When a surface Ru atom (bonded to 6 Al and 4 Ru, and to O and Ru of the adsorbate; 0.1 Å below the adsorbate-free surface's top heavy atom; one of 2 alike) beside reacted RuO4 (split into O2Ru (on Al and Ru) and 2 × O (on Al and Ru)) on bare RuAl(110) surface (coverage 1.00 × 10¹⁴ cm⁻²) is calculated with r²SCAN ΔSCF on r²SCAN+rVV10 geometries (remark: its lab check passed, but had no case like this; other products may be lower), the XPS chemical shift of Ru 3d5/2 from the substrate component is 0.33 eV, the initial-state contribution to the Ru 3d5/2 core-level shift relative to the substrate peak is 0.37 eV and the ΔBE_final(Ru 3d5/2) vs. substrate peak is -0.04 eV.